First-principles data

We ran r²SCAN+rVV10 on Heusler ScAg2In and found that its E_f is -0.3 eV atom⁻¹.
We ran r²SCAN+D4 on Ta2BSe2 (space group P63/mmc) and found that its current spin polarization (I_maj − I_min)/(I_maj + I_min) is 0.0 %, its square root of the Fermi-surface average of v_F² is 4.32 10⁵ m/s, its smallest unscreened plasma frequency for any polarisation direction is 1.10 eV, its maximum directional plasma frequency ωp,max is 3.73 eV, its resistivity × mean free path (ρλ) is 22.7 10⁻¹⁶ Ω m² and its ρ × λ (best axis) is 16.0 10⁻¹⁶ Ω m².
When CuBe2BS4 (space group Pmn21) is calculated with strained cells' levels (r²SCAN, without spin-orbit coupling), the deformation potential constant for holes is 2.1 eV.
We ran r²SCAN on BaPr2ZnS5 (space group #140) and found that its mass per unit volume is 4.97 g/cm³ and its energy relative to the most stable decomposition products is 5 meV atom⁻¹.
When ThTi2O6 (thorium titanate) (space group #12) is calculated with HSE06, the theoretical direct band gap is 4.94 eV.
We ran PBE on CsRu4P2 (space group #65) and found that its atomic volume is 20 Å^3/atom.
We ran HSE06 on Ga3AlO6 (space group #146) and found that its magnetic moment per atom is 0.0 μB/atom.
When delafossite silver aluminium oxide (space group #166) (gap: HSE06, wavelength: 532, thickness: 500) is calculated with an independent-particle absorption spectrum (r²SCAN, shifted to HSE06's gap), the theoretical optical absorption edge minus bandgap is 1.35 eV, the spread in the absorption edge across light polarizations is 0.22 eV, the α at λ = 532 nm is 0.00 per μm, the maximum theoretical power conversion efficiency (PCE) of a solar absorber layer 500 nm thick is 0.0 %, the real part of the complex refractive index at 532 nm is 2.34 and the refractive-index anisotropy at 532 nm is 0.130.
When Ti4MoSb (space group P-3m1) is calculated with r²SCAN, the E_f is -0.2 eV atom⁻¹.
When TiZn2 (space group Fd-3m) is calculated with r²SCAN, the magnetic moment per atom is 0.4 μB/atom.
We ran r²SCAN on Zr2TiVSb2 (space group #115) (remark: the magnetic order is undecided) and found that its site magnetic moment (max.) is 1.04 Bohr magnetons, its volume magnetization μ0M is 0.03 T and its absolute DOS spin polarization at EF is 11 %.
We ran r²SCAN on LiPdIn2 (space group #225) and found that its mass per unit volume is 8.10 g/cm³, its energy relative to the most stable decomposition products is 7 meV atom⁻¹, its E_coh per atom is 3.13 eV atom⁻¹ and its D(EF) is 0.25 per eV per atom.